With DFT-PBEsol, we obtain for Al substituting for In in InSn [Pm-3m] (1 in 16) (remark: doubtful) a density of states within about 0.4 eV of the Fermi energy of 0.430 states/eV per atom.